Calculated properties

r²SCAN gives defect pyrochlore PbSnO3 an absorption cross section per unit volume of a small sphere in water from 400 to 700 nm of 7.4 μm²/μm³ and an absorption cross section per unit volume of a small sphere in water from 700 to 1350 nm of 7.8 μm²/μm³. r²SCAN predicts that CoMnN2 (space group I-42d, No. 122) has an absorption cross section per unit volume of a small sphere in water from 400 to 700 nm of 16 μm²/μm³ and an absorption cross section per unit volume of a small sphere in water from 700 to 1350 nm of 4.9 μm²/μm³. r²SCAN predicts that TaNb4V (space group P-3m1, No. 164) has an absorption cross section per unit volume of a small sphere in water from 400 to 700 nm of 14 μm²/μm³ and an absorption cross section per unit volume of a small sphere in water from 700 to 1350 nm of 3.6 μm²/μm³. r²SCAN predicts that Sc3PdIn3Ge2 (space group P-62m, No. 189) has an absorption cross section per unit volume of a small sphere in water from 400 to 700 nm of 11 μm²/μm³ and an absorption cross section per unit volume of a small sphere in water from 700 to 1350 nm of 4.5 μm²/μm³. r²SCAN gives MgIrCuZn (space group Pmmm, No. 47) an absorption cross section per unit volume of a small sphere in water from 400 to 700 nm of 18 μm²/μm³ and an absorption cross section per unit volume of a small sphere in water from 700 to 1350 nm of 5.5 μm²/μm³. r2SCAN+rVV10 gives Sr2LaSe3 (space group C2/m) an absorption cross section per unit volume of a small sphere in water from 400 to 700 nm of 4.2 μm²/μm³ and an absorption cross section per unit volume of a small sphere in water from 700 to 1350 nm of 26 μm²/μm³. r²SCAN predicts that BiPdPtO6 (space group P-31c) has an absorption cross section per unit volume of a small sphere in water from 400 to 700 nm of 10 μm²/μm³ and an absorption cross section per unit volume of a small sphere in water from 700 to 1350 nm of 9.3 μm²/μm³. r²SCAN predicts that MgAu6In (space group Amm2, No. 38) has an absorption cross section per unit volume of a small sphere in water from 400 to 700 nm of 25 μm²/μm³ and an absorption cross section per unit volume of a small sphere in water from 700 to 1350 nm of 1.5 μm²/μm³. r2SCAN+rVV10 predicts that Y5BiTe4 (space group I4/mmm) has an absorption cross section per unit volume of a small sphere in water from 400 to 700 nm of 18 μm²/μm³ and an absorption cross section per unit volume of a small sphere in water from 700 to 1350 nm of 21 μm²/μm³. r²SCAN gives Zr4InN2 (space group Cmcm, No. 63) an absorption cross section per unit volume of a small sphere in water from 400 to 700 nm of 17 μm²/μm³ and an absorption cross section per unit volume of a small sphere in water from 700 to 1350 nm of 5.7 μm²/μm³. r²SCAN predicts that MgPtAu2 (space group I-4m2, No. 119) has an absorption cross section per unit volume of a small sphere in water from 400 to 700 nm of 20 μm²/μm³ and an absorption cross section per unit volume of a small sphere in water from 700 to 1350 nm of 4.5 μm²/μm³. r2SCAN+rVV10 predicts that Ba2SrBi2 (space group P4/mbm, No. 127) has an absorption cross section per unit volume of a small sphere in water from 400 to 700 nm of 10 μm²/μm³ and an absorption cross section per unit volume of a small sphere in water from 700 to 1350 nm of 3.4 μm²/μm³. r²SCAN predicts that K2GdIrO6 (space group Fm-3m) has an absorption cross section per unit volume of a small sphere in water from 400 to 700 nm of 31 μm²/μm³ and an absorption cross section per unit volume of a small sphere in water from 700 to 1350 nm of 4.7 μm²/μm³. r²SCAN gives Fe3Ir (space group P2/m) an absorption cross section per unit volume of a small sphere in water from 400 to 700 nm of 14 μm²/μm³ and an absorption cross section per unit volume of a small sphere in water from 700 to 1350 nm of 4.3 μm²/μm³. r²SCAN gives Sr2AuGe3 (space group Fmmm, No. 69) an absorption cross section per unit volume of a small sphere in water from 400 to 700 nm of 12 μm²/μm³ and an absorption cross section per unit volume of a small sphere in water from 700 to 1350 nm of 7.0 μm²/μm³. r2SCAN+U gives EuAmZrTiO6 (space group F-43m) an absorption cross section per unit volume of a small sphere in water from 400 to 700 nm of 4.1 μm²/μm³ and an absorption cross section per unit volume of a small sphere in water from 700 to 1350 nm of 8.6 μm²/μm³. r²SCAN predicts that half-Heusler HfIrAs (space group F-43m, No. 216) has an absorption cross section per unit volume of a small sphere in water from 400 to 700 nm of 4.3 μm²/μm³ and an absorption cross section per unit volume of a small sphere in water from 700 to 1350 nm of 1.4 μm²/μm³. r²SCAN gives Y2Ni3IrGa4 (space group P-4m2, No. 115) an absorption cross section per unit volume of a small sphere in water from 400 to 700 nm of 21 μm²/μm³ and an absorption cross section per unit volume of a small sphere in water from 700 to 1350 nm of 5.7 μm²/μm³. r²SCAN predicts that Pd12In3Bi (space group P4/mmm, No. 123) has an absorption cross section per unit volume of a small sphere in water from 400 to 700 nm of 14 μm²/μm³ and an absorption cross section per unit volume of a small sphere in water from 700 to 1350 nm of 3.3 μm²/μm³. r²SCAN gives V6IrSn (space group Pm-3, No. 200) an absorption cross section per unit volume of a small sphere in water from 400 to 700 nm of 10 μm²/μm³ and an absorption cross section per unit volume of a small sphere in water from 700 to 1350 nm of 2.9 μm²/μm³. r²SCAN gives LaRh2Pd3 (space group Cmmm, No. 65) an absorption cross section per unit volume of a small sphere in water from 400 to 700 nm of 15 μm²/μm³ and an absorption cross section per unit volume of a small sphere in water from 700 to 1350 nm of 4.2 μm²/μm³. r²SCAN gives Mg2Al3 (space group R-3m) an absorption cross section per unit volume of a small sphere in water from 400 to 700 nm of 3.3 μm²/μm³ and an absorption cross section per unit volume of a small sphere in water from 700 to 1350 nm of 0.90 μm²/μm³. r²SCAN gives La2MgSn (space group P4/mmm, No. 123) an absorption cross section per unit volume of a small sphere in water from 400 to 700 nm of 18 μm²/μm³ and an absorption cross section per unit volume of a small sphere in water from 700 to 1350 nm of 5.7 μm²/μm³. r²SCAN gives AgCu2AlSe4 (space group I-42m, No. 121) an absorption cross section per unit volume of a small sphere in water from 400 to 700 nm of 6.6 μm²/μm³ and an absorption cross section per unit volume of a small sphere in water from 700 to 1350 nm of 35 μm²/μm³. r²SCAN gives Mg2Ga6Ge (space group Immm, No. 71) an absorption cross section per unit volume of a small sphere in water from 400 to 700 nm of 4.2 μm²/μm³ and an absorption cross section per unit volume of a small sphere in water from 700 to 1350 nm of 1.3 μm²/μm³. r²SCAN predicts that PtAgAu4 (space group Cmmm) has an absorption cross section per unit volume of a small sphere in water from 400 to 700 nm of 22 μm²/μm³ and an absorption cross section per unit volume of a small sphere in water from 700 to 1350 nm of 4.7 μm²/μm³. r²SCAN predicts that Ba2YPt4Sn3 (space group P-4m2, No. 115) has an absorption cross section per unit volume of a small sphere in water from 400 to 700 nm of 22 μm²/μm³ and an absorption cross section per unit volume of a small sphere in water from 700 to 1350 nm of 7.3 μm²/μm³. r²SCAN predicts that Mg3Zn (space group Cmcm, No. 63) has an absorption cross section per unit volume of a small sphere in water from 400 to 700 nm of 5.3 μm²/μm³ and an absorption cross section per unit volume of a small sphere in water from 700 to 1350 nm of 1.6 μm²/μm³. r²SCAN predicts that HfZr3N (space group Pm-3m, No. 221) has an absorption cross section per unit volume of a small sphere in water from 400 to 700 nm of 14 μm²/μm³ and an absorption cross section per unit volume of a small sphere in water from 700 to 1350 nm of 5.6 μm²/μm³. r²SCAN gives Ag4ZnAl3 (space group I4/mmm, No. 139) an absorption cross section per unit volume of a small sphere in water from 400 to 700 nm of 13 μm²/μm³ and an absorption cross section per unit volume of a small sphere in water from 700 to 1350 nm of 2.2 μm²/μm³. r²SCAN predicts that TiNiAu (space group I4mm) has an absorption cross section per unit volume of a small sphere in water from 400 to 700 nm of 7.2 μm²/μm³ and an absorption cross section per unit volume of a small sphere in water from 700 to 1350 nm of 3.9 μm²/μm³. r²SCAN predicts that Rh3Te2 (space group Cmcm, No. 63) has an absorption cross section per unit volume of a small sphere in water from 400 to 700 nm of 15 μm²/μm³ and an absorption cross section per unit volume of a small sphere in water from 700 to 1350 nm of 5.1 μm²/μm³.